| formula | space group | case | method | work function Φ [eV] |
|---|---|---|---|---|
| SnAu5Y6(010) surface | No. 65 | d_slab = 22.8 Å | LDA | 3.63 |